r²SCAN predicts that a phosphorus dopant on an oxygen site (P_O) (site 3 of 8) in VTiHf₂O₈ [Pm, no. 6] (1-in-16 replacement) has a net magnetic moment of the simulation cell (spin only) of 1 Bohr magnetons and a maximum site-projected spin moment of 0.697 Bohr magnetons.